Relaxed structures from a DFT study of an N dangling bond (backed by two Si) near the interface of Si3N4 on GaN(1-100)

They can include metastable forms and reference structures, such as a clean host or a free molecule. Learned potentials proposed many of the starting structures, and made any amorphous part.

A periodic cell (Ga160H35N300Si100, net moment 1 μB), relaxed in HSE06:
595
Lattice="12.7344 10.3688 0 -12.7344 10.3688 0 -0.7444 -0.0573 24.4299" pbc="T T T"
H 7.708 9.912 0.015
Ga -8.045 12.8 0.446
Ga -4.944 12.981 0.448
Ga -1.783 2.444 0.531
N 4.565 4.479 0.501
Ga -1.791 12.813 0.528
Ga 4.689 12.797 0.459
Ga 7.792 12.964 0.455
N 4.567 14.844 0.529
N -11.299 9.619 0.613
N 1.432 9.614 0.619
Ga 1.478 2.531 0.656
N -1.893 4.46 0.743
N -5.035 4.611 0.696
N 1.309 4.579 0.683
N -1.886 9.693 0.691
N 10.854 9.697 0.702
Ga 1.469 12.902 0.661
N -5.028 14.995 0.688
N 1.302 14.95 0.702
N -1.897 14.831 0.754
Ga -1.891 7.727 0.926
Ga 1.289 7.691 0.907
Ga -8.174 7.755 0.926
Ga 4.558 7.755 0.935
N -7.992 9.696 0.851
N 4.739 9.696 0.867
Ga -1.894 18.1 0.941
Ga 1.285 18.064 0.91
Ga -5.014 7.715 0.96
Ga 7.712 7.723 1
N -4.961 9.654 0.977
N 7.773 9.661 1
Ga -0.19 10.339 1.519
Ga 12.551 10.34 1.524
N -3.394 12.324 1.54
N 9.347 12.324 1.544
N -0.179 1.925 1.555
Ga 2.965 5.138 1.567
Ga -9.696 10.346 1.635
Ga 3.033 10.344 1.642
N -9.631 12.306 1.599
N -0.188 12.293 1.556
N 3.098 12.304 1.601
N -6.475 12.368 1.573
N 6.259 12.366 1.584
Ga 2.961 15.51 1.579
Ga -3.445 5.139 1.733
Ga -0.277 5.146 1.682
Ga 6.114 5.134 1.671
Ga -3.376 10.385 1.733
Ga 9.363 10.387 1.744
Ga -3.45 15.511 1.739
Ga -0.285 15.518 1.695
Ga 6.113 15.5 1.684
N -6.625 7.067 1.835
N -0.309 7.104 1.84
N 2.92 7.089 1.754
Ga -6.507 10.43 1.789
Ga 6.223 10.43 1.806
N 2.921 17.461 1.751
N -3.444 7.078 1.874
N 6.099 7.067 1.853
N -3.445 17.451 1.89
N -0.311 17.477 1.851
Ga -0.206 2.545 3.435
Ga 3.028 2.564 3.445
N 2.976 4.518 3.434
N -0.205 9.721 3.421
Ga -3.393 12.928 3.442
Ga -0.21 12.913 3.436
Ga 3.025 12.932 3.448
Ga 9.344 12.929 3.446
N 2.975 14.887 3.442
N -0.202 20.092 3.425
N -3.424 4.5 3.543
N -0.237 4.497 3.505
N -9.753 9.704 3.471
N -3.376 9.718 3.55
N 2.979 9.703 3.476
Ga -6.55 12.945 3.451
Ga 6.185 12.945 3.46
N -6.603 14.884 3.501
N -3.425 14.868 3.548
N -0.239 14.865 3.514
N 6.133 14.884 3.51
Ga 2.941 7.737 3.57
Ga -6.601 7.755 3.618
Ga -3.418 7.754 3.644
Ga -0.252 7.761 3.614
Ga 6.128 7.754 3.632
N -6.564 9.719 3.583
N 6.169 9.718 3.597
N 9.361 9.72 3.56
Ga -0.25 18.132 3.623
Ga 2.943 18.108 3.568
Ga 9.317 7.756 3.658
N -1.792 1.931 4.392
N 1.405 1.936 4.369
Ga 1.376 5.142 4.4
Ga 4.54 5.157 4.426
Ga -1.77 10.348 4.422
Ga 1.378 10.349 4.383
Ga -11.352 10.351 4.382
Ga -8.178 10.352 4.44
Ga 4.553 10.352 4.447
Ga 10.968 10.351 4.428
N -8.138 12.304 4.408
N -4.971 12.305 4.409
N -1.796 12.298 4.391
N 1.402 12.304 4.37
N 4.594 12.304 4.412
N 7.766 12.306 4.413
Ga 1.375 15.511 4.406
Ga 4.54 15.527 4.431
Ga -1.818 5.144 4.457
Ga -5.012 5.156 4.461
N -8.206 7.112 4.493
N -5.017 7.108 4.526
N -1.827 7.1 4.529
N 1.355 7.101 4.48
N 4.522 7.11 4.5
N 7.715 7.107 4.532
Ga -4.968 10.356 4.469
Ga 7.766 10.357 4.477
Ga -5.016 15.525 4.459
Ga -1.821 15.513 4.462
N -1.825 17.469 4.537
N 1.359 17.47 4.482
Ga 1.388 2.56 6.235
N -11.357 9.703 6.229
N 1.376 9.703 6.23
Ga 1.388 12.928 6.236
Ga -1.798 2.555 6.258
N -5.009 4.516 6.291
N -1.821 4.505 6.292
N 1.381 4.513 6.251
N 4.552 4.523 6.269
Ga -5.011 7.749 6.341
Ga -1.826 7.739 6.341
Ga 1.363 7.742 6.303
Ga 7.722 7.749 6.347
Ga -8.191 7.753 6.318
Ga 4.539 7.753 6.323
N -8.188 9.71 6.268
N -4.981 9.705 6.283
N -1.782 9.698 6.261
N 4.544 9.71 6.274
N 7.754 9.705 6.29
N 10.954 9.699 6.266
Ga -8.16 12.94 6.26
Ga -4.984 12.936 6.267
Ga -1.799 12.922 6.257
Ga 4.574 12.941 6.264
Ga 7.752 12.936 6.272
N -5.011 14.884 6.29
N -1.821 14.873 6.296
N 1.383 14.881 6.255
N 4.554 14.892 6.272
Ga -1.824 18.108 6.348
Ga 1.367 18.111 6.304
N -0.196 1.919 7.187
Ga -3.42 5.14 7.225
Ga -0.214 5.134 7.195
Ga 2.964 5.154 7.202
Ga 6.137 5.159 7.221
N -6.606 7.114 7.244
N -3.426 7.094 7.245
N -0.224 7.09 7.219
N 2.948 7.108 7.224
N 6.126 7.114 7.246
Ga -12.926 10.332 7.19
Ga -9.782 10.347 7.177
Ga -3.38 10.336 7.173
Ga -0.194 10.331 7.189
Ga 2.95 10.347 7.181
Ga 9.355 10.337 7.178
Ga -6.585 10.354 7.165
Ga 6.149 10.355 7.17
N -9.759 12.303 7.183
N -6.577 12.309 7.207
N -3.388 12.291 7.192
N -0.197 12.286 7.187
N 2.974 12.303 7.187
N 6.158 12.31 7.211
N 9.348 12.292 7.196
Ga -3.421 15.509 7.224
Ga -0.213 15.503 7.196
Ga 2.966 15.522 7.206
Ga 6.139 15.528 7.224
N -3.426 17.463 7.247
N -0.22 17.459 7.22
N 2.953 17.477 7.222
N -0.214 4.484 9.032
N 2.979 4.53 9.049
Ga -0.246 7.721 9.044
Ga -9.782 7.752 9.046
Ga 2.948 7.753 9.047
N -9.776 9.709 9.009
N -6.585 9.722 8.975
N -3.391 9.677 8.983
N -0.184 9.678 9.025
N 2.959 9.71 9.013
N 6.149 9.723 8.98
N 9.343 9.678 8.987
Ga -9.755 12.949 9.032
Ga -3.39 12.918 9.049
Ga -0.193 12.9 9.049
Ga 2.98 12.949 9.036
N -0.21 14.852 9.032
Ga -0.241 18.091 9.044
N -0.184 20.048 9.026
Ga -3.39 2.549 9.053
Ga -0.195 2.532 9.05
N -3.443 4.497 9.065
Ga -3.45 7.721 9.078
Ga -6.603 7.765 9.077
Ga 6.13 7.766 9.077
Ga -6.573 12.958 9.064
Ga 6.162 12.958 9.069
N -6.593 14.902 9.059
N -3.442 14.866 9.063
N 2.982 14.899 9.053
N 6.144 14.902 9.062
Ga -3.449 18.091 9.079
N -1.845 7.043 9.941
N 1.347 7.09 9.947
Ga -4.98 10.347 9.872
Ga -1.802 10.285 9.91
Ga 7.754 10.347 9.878
Ga 10.933 10.286 9.913
Ga -8.17 10.397 9.87
Ga 4.566 10.398 9.877
Ga -1.824 15.459 9.948
N -1.842 17.413 9.936
N 1.352 17.458 9.947
N -1.789 1.873 9.973
N 1.416 1.905 9.991
Ga -5.026 5.15 10.046
Ga -1.827 5.089 9.953
Ga 1.373 5.129 9.961
Ga 4.571 5.172 10.011
N -8.202 7.124 9.984
N -5.042 7.102 10.039
N 4.53 7.125 9.982
N 7.692 7.103 10.036
Ga -11.339 10.319 9.992
Ga 1.395 10.319 9.993
N -1.788 12.24 9.969
N -4.975 12.31 9.994
N 1.416 12.274 9.993
N 7.76 12.311 10.001
N -8.183 12.357 10.005
N 4.553 12.358 10.011
Ga -5.028 15.52 10.041
Ga 1.376 15.497 9.964
Ga 4.574 15.54 10.016
N -4.98 9.679 11.637
N 7.754 9.68 11.644
N -8.124 9.775 11.642
N 4.613 9.777 11.649
N -1.792 9.58 11.69
N 10.943 9.582 11.693
Ga -1.768 2.45 11.834
Ga 1.451 2.519 11.835
N -1.842 4.393 11.758
N 1.397 4.463 11.784
Ga -1.907 7.637 11.765
Ga 1.288 7.731 11.752
Ga -8.252 7.818 11.786
Ga 4.481 7.82 11.783
Ga -1.764 12.822 11.827
Ga 1.455 12.888 11.838
N -1.837 14.763 11.751
N 1.401 14.833 11.787
Ga -1.901 18.008 11.759
Ga 1.295 18.098 11.753
N -5.081 4.541 11.91
N 4.599 4.611 11.877
Ga -5.086 7.756 11.898
Ga 7.648 7.757 11.893
N -11.305 9.687 11.854
N 1.428 9.688 11.856
Ga -8.175 13.033 11.869
Ga -4.941 12.958 11.857
Ga 4.563 13.034 11.877
Ga 7.793 12.956 11.866
N -5.082 14.911 11.903
N 4.606 14.982 11.883
Ga -6.513 10.409 12.543
N -0.307 6.956 12.637
Ga -3.381 10.138 12.62
Ga 9.354 10.136 12.629
Ga 6.226 10.407 12.56
N -6.566 12.331 12.644
N -0.302 17.324 12.63
Ga -0.243 4.955 12.711
N 2.848 7.095 12.698
Ga -12.967 10.241 12.75
Ga -0.234 10.243 12.749
N 6.169 12.328 12.656
Ga -0.241 15.324 12.711
N 2.851 17.465 12.708
N -0.103 1.847 12.754
Ga -3.41 4.947 12.798
Ga 2.935 5.16 12.76
N -3.47 6.932 12.769
Ga -9.602 10.327 12.764
Ga 3.132 10.329 12.769
N -3.357 12.097 12.787
N 9.375 12.095 12.8
N -0.101 12.219 12.754
Ga -3.407 15.322 12.783
Ga 2.94 15.531 12.763
N -3.464 17.305 12.751
N -6.737 7.367 12.936
N 5.996 7.364 12.93
Ga -6.62 5.296 13.044
Ga 6.108 5.291 13.032
N -9.709 12.29 12.976
N 3.029 12.294 12.983
H -6.575 12.508 13.648
H 6.161 12.511 13.659
N -8.896 9.16 14.137
N 3.836 9.156 14.138
H -0.769 9.869 14.14
H -0.77 20.244 14.142
Si -10.068 7.977 14.233
Si 2.664 7.971 14.223
N -3.781 9.188 14.203
N 8.955 9.182 14.208
Si -0.306 7.416 14.303
Si -0.299 17.78 14.296
N -3.451 3.865 14.381
N -0.324 4.039 14.352
N 3.152 4.34 14.412
Si -3.465 7.532 14.446
Si -7.284 8.549 14.353
Si 5.448 8.544 14.352
N -6.368 9.965 14.37
N 6.373 9.952 14.388
N -3.43 14.242 14.364
N -0.328 14.413 14.357
N 3.164 14.716 14.415
Si -3.458 17.896 14.428
Si -0.115 2.378 14.46
Si 9.572 12.545 14.524
Si -3.155 12.553 14.506
Si -0.112 12.754 14.461
N 1.053 8.44 14.617
Si -9.837 13.025 14.643
N 1.052 18.813 14.614
Si 2.903 13.034 14.651
N -1.862 7.506 14.966
N -6.739 15.354 14.976
N 6.01 15.366 14.992
N -1.856 17.865 14.95
N -1.573 1.768 15.127
N -1.571 12.138 15.12
Si -4.862 10.034 15.184
Si 7.88 10.011 15.212
N 1.39 2.141 15.394
N 0.271 6.284 15.429
N 1.392 12.521 15.396
N -4.321 16.673 15.449
N 0.286 16.652 15.422
Si 4.457 4.414 15.521
N -4.322 6.31 15.493
H -1.564 11.218 15.541
Si 4.468 14.793 15.527
H -1.562 0.853 15.558
N -4.153 11.59 15.623
N 8.586 11.568 15.649
N 2.866 7.122 15.674
N 5.562 7.558 15.741
N 2.867 17.525 15.702
N -7.166 7.574 15.754
N -8.475 13.014 15.794
N 4.26 13.027 15.809
Si -3.558 15.047 15.843
Si -3.572 4.665 15.866
Si -0.379 4.819 15.851
H -1.804 7.27 15.948
Si -0.376 15.196 15.857
H -1.805 17.648 15.938
Si -5.984 6.303 16.033
Si 6.756 6.289 15.995
Si 1.269 7.436 16.094
Si 1.262 17.816 16.1
N -1.974 4.847 16.518
N -5.046 9.042 16.546
H -5.407 13.883 16.454
H 7.31 13.873 16.488
N -1.973 15.239 16.523
N 7.706 9.006 16.572
Si -8.543 7.116 16.696
Si 4.181 7.097 16.678
H 6.74 8.706 16.666
H -6.019 8.785 16.676
N -4.491 3.533 16.894
N -10.533 10.472 16.906
N 2.208 10.483 16.891
N -4.477 13.921 16.869
N 4.234 5.353 17.002
N 4.26 15.742 16.988
Si 1.603 1.752 17.139
H 1.565 4.854 17.11
Si 1.603 12.13 17.141
H 1.571 15.223 17.112
N 0.625 4.495 17.233
N 0.63 14.866 17.234
Si -4.087 12.247 17.289
Si 8.63 12.218 17.316
Si -8.324 12.604 17.455
Si 4.408 12.615 17.473
N 0.795 8.013 17.576
H -2.84 9.783 17.597
N 0.754 18.385 17.573
N 6.627 6.219 17.806
H 9.865 9.681 17.773
N -6.134 6.26 17.895
Si -11.724 9.714 17.866
Si 1.027 9.719 17.851
N -0.699 9.941 17.945
N 3.803 8.097 18.045
Si 8.458 9.405 18.033
Si -4.218 9.469 17.952
N -7.971 10.969 18.023
N 4.762 10.975 18.022
N -0.717 20.315 17.951
Si -1.882 5.335 18.128
N -8.897 8.101 18.083
Si -9.325 9.841 18.099
Si 3.416 9.852 18.089
N -9.895 12.896 18.126
N 2.832 12.894 18.141
Si -1.914 15.727 18.136
Si 5.414 5.079 18.199
N -7.096 13.647 18.2
N 5.611 13.658 18.238
N 0.226 1.994 18.274
N -2.657 2.096 18.296
N -1.83 7.028 18.317
N -5.013 11.04 18.3
N 7.696 11.001 18.326
N 0.223 12.37 18.274
N -2.644 12.476 18.28
Si 5.367 15.458 18.252
N -1.901 17.423 18.331
Si -0.653 8.207 18.476
Si -0.696 18.581 18.48
Si -1.248 1.045 18.72
Si 0.357 3.695 18.723
Si -1.241 11.413 18.71
Si 0.351 14.074 18.726
H 2.336 16.556 18.859
N -3.408 5.128 18.98
H 2.534 6.066 18.975
N 8.312 8.005 19.049
N -4.283 8.074 18.961
Si 6.158 10.606 19.039
Si -6.544 10.655 19.019
N -3.434 15.484 18.993
N -1.172 4.208 19.238
N -10.66 9.84 19.239
N 2.081 9.861 19.228
N -1.18 14.598 19.235
Si 6.673 7.389 19.338
Si -5.887 7.514 19.272
Si -2.782 3.511 19.415
Si -3.206 6.838 19.392
Si 3.498 7.06 19.433
N -6.699 9.018 19.406
N 5.916 8.968 19.415
Si -2.788 13.881 19.41
Si -3.273 17.188 19.433
Si 3.419 17.366 19.412
N 5.026 6.045 19.716
N 4.766 16.223 19.711
Si 2.765 2.929 19.835
N 1.556 4.185 19.905
H -5.229 4.333 19.889
Si 5.788 13.125 19.904
Si -6.944 13.163 19.878
Si 2.745 13.261 19.86
N 1.555 14.545 19.918
H -5.253 14.797 19.945
N -0.139 8.373 20.082
H -7.394 8.941 20.143
N -0.159 18.736 20.083
H 5.39 8.983 20.287
N -1.689 10.829 20.365
N 11.058 10.839 20.381
N -8.412 13.767 20.413
Si -11.26 8.918 20.518
Si 1.488 8.948 20.516
N 5.988 11.527 20.516
N -6.755 11.574 20.499
N 4.307 13.636 20.496
N -5.815 14.249 20.6
N 6.962 14.185 20.583
N -9.92 7.826 20.811
N 2.849 7.885 20.809
N -3.269 2.833 20.948
N -3.311 13.19 20.926
H -0.642 3.354 20.95
N -2.76 6.892 21.009
N -5.859 7.236 21
N -10.577 12.216 20.99
N 2.101 12.191 21.005
H -0.681 13.73 20.952
N -2.727 17.275 21.017
Si 4.907 4.865 21.098
N 7.031 7.243 21.06
Si 4.773 15.163 21.11
H -2.046 6.19 21.215
Si -0.859 9.511 21.17
H -1.966 16.617 21.195
Si -0.859 19.879 21.176
H -5.801 6.275 21.294
H -9.943 11.51 21.331
Si 1.801 5.007 21.443
H 2.763 11.532 21.388
Si 1.746 15.349 21.469
Si -2.09 1.721 21.572
N -0.609 2.55 21.566
Si -2.129 12.079 21.555
N -0.655 12.914 21.552
N 3.418 5.304 21.796
N -12.033 9.784 21.805
N 0.697 9.784 21.811
Si -4.723 13.621 21.881
Si 8.029 13.599 21.881
N 3.349 15.579 21.881
Si 0.995 2.34 22.144
Si 0.939 12.694 22.15
N 1.194 6.399 22.344
Si -6.852 11.393 22.296
Si 5.883 11.384 22.307
Si -2.954 7.829 22.387
Si -5.796 8.273 22.44
N 1.166 16.758 22.367
Si -2.943 18.196 22.401
H -1.141 3.918 22.466
Si 2.642 7.464 22.492
Si 6.965 8.286 22.489
N -1.758 9.06 22.53
H -1.165 14.287 22.472
Si 2.624 17.818 22.502
N -1.743 19.428 22.547
N 1.278 3.941 22.648
N -4.219 9.034 22.646
N 8.534 9.041 22.667
N -6.988 9.602 22.665
N 5.749 9.599 22.698
N 1.206 14.288 22.663
N -7.134 15.249 22.696
N 5.585 15.223 22.677
N -4.278 4.602 22.855
N -1.256 4.86 22.86
N -5.625 12.488 22.902
N 7.12 12.474 22.91
N -4.273 14.976 22.859
N -1.275 15.226 22.871
N -10.041 9.182 23.104
N 2.692 9.193 23.114
N -2.604 11.691 23.195
N 10.158 11.695 23.206
N -8.305 11.632 23.299
N 4.429 11.633 23.313
Si 0.362 5.205 23.412
Si 4.083 5.314 23.403
Si -2.9 10.022 23.386
Si 9.855 10.026 23.398
Si -11.508 10.087 23.379
Si 1.218 10.085 23.386
Si 0.334 15.567 23.436
Si 4.079 15.665 23.431
Si -5.733 5.335 23.518
Si -8.546 9.928 23.528
Si 4.187 9.932 23.547
Si -5.712 15.743 23.504
N 1.05 1.4 23.552
Si -2.766 5.159 23.572
N -5.839 7.033 23.642
N 1.01 11.762 23.562
Si -2.775 15.53 23.583
N -2.841 6.82 23.73
N -8.983 6.928 23.677
N 3.75 6.938 23.681
N 6.883 7.059 23.685
N -2.849 17.191 23.747
H 0.033 6.818 24.073
H 0.01 17.188 24.087
H -5.763 9.854 24.423
